Calculated properties

According to GGA-PBEsol, Zr6C5 in C2/m has a volume of 14 Å³/atom.
According to SCAN, GaAl2P3 in I-4m2 (+2% biaxial strain in the (001) plane) has a calculated band gap of 1.7 eV.